Simulation summary

When an In atom (bonded to 6 O; to 5 O without the defect; 3.20 Å from the defect) at an O vacancy holding two H (charge +2; as one H on metal and a hydroxyl; the missing O was bonded to 3 Zn; nearest metals Zn at 1.8 Å, Zn at 2.2 Å, Zn at 2.5 Å, Zn at 3.2 Å and In at 3.7 Å) in a-InGaZnO4 (cooling rate 270 K/ps) is calculated with HSE06 on r2SCAN geometries (remark: such values missed their lab check, which had only other elements; a learned potential made the glass), the quadrupole coupling constant C_Q of ¹¹⁵In is -199 MHz.